Simulation summary

formula; case; method; remark; result
hydrogen-passivated silicon (110) surface; reaction CH3(g) + H* → CH4(g) (abstraction by a radical) at a surface Si atom, in-plane supercell area of 1.25 nm²; r2SCAN+rVV10; -; "change in the cell's outward dipole (at the transition state, from the surface before the step) 0.06 e Å; Hirshfeld charge of the reacting Si atom (at the transition state) 0.06 e; Hirshfeld charge of the reacting H atom (at the transition state) -0.05 e; Hirshfeld charge of the reacting C atom (at the transition state) -0.10 e; change in the cell's outward dipole (after the step, with any gaseous product gone, from the surface before the step) -0.01 e Å"
hydroxylated (101) face of α-cristobalite (SiO2) bearing 4.9 Q³ silanols per nm²; "etch step (*O)2Si(OH)2 + H2O(g) → (*O)Si(OH)3 + *OH (H2O breaking the Si-O back bond, with a neighbouring group of the surface as the proton's relay; once the site has reacted with 1 H2O), simulation cell of 1.63 nm²"; r2SCAN+rVV10; the product has a lower form; change in the cell's outward dipole (with the products adsorbed, from the surface before the step) 0.26 e Å
β-Si3N4(0001) slab capped with 6.0 OH/nm² and 6.0 NH/nm²; etch step (*N)2(*NH)Si(OH) + HF(g) → (*N)2(*NH)SiF + H2O(g) (HF replacing OH, with a neighbouring group of the surface as the proton's relay), simulation cell of 1.50 nm²; r2SCAN+rVV10; "the saddle covers only a later part of the step; the surface is metastable, as it has a lower form"; change in the cell's outward dipole (at the transition state, from the surface before the step) 0.14 e Å
H-terminated Ge(111) (one H per surface Ge atom); etch step (*Ge)3GeH + H2O(g) → (*Ge)2GeH(OH) + *GeH (H2O breaking the Ge-Ge back bond), simulation cell of 1.25 nm²; r2SCAN+rVV10; -; "change in the cell's outward dipole (at the transition state, from the surface before the step) 0.10 e Å; Hirshfeld charge of the reacting O atom (at the transition state) -0.20 e; Hirshfeld charge of the reacting H atom (at the transition state) 0.01 e; change in the cell's outward dipole (with the products adsorbed, from the surface before the step) 0.11 e Å"